Calculated properties

formula & space group & case & method & remark & work function φ [eV] \\
\hline
(001)-oriented Au8Rh surface & I4/mmm & 8.1 Å film & HSE06 hybrid DFT & - & 5.1 \\
(100)-oriented MgScZr surface & I4mm & 8.0 Å film & EV93 & - & 2.8 \\
(101)-oriented Nb2O6Ta surface & P4_2/mnm & 8.6 Å film & TASK & - & 3.9 \\
(001)-oriented LuPb2 surface & I4/mmm & 11.0 Å film & DFT (PBEsol) & - & 4.4 \\
(10-10)-oriented PtSc6Se2 surface & P-62m & 6.5 Å film & r2SCAN meta-GGA & - & 3.2 \\
(100)-oriented Ni4Ta3 surface & I4/mmm & 6.3 Å film & SOGGA & - & 4.2 \\
ordered PtS0.5Se1.5 & - & point defect Sb_Se (site 5 of 6) in a sheet, 16.7% Sb & r2SCAN+rVV10 & doubtful & 6.0 \\
(110)-oriented Ca2Cr3O8 surface & C2/m & 10.2 Å film & DFT (PBEsol) & - & 4.1 \\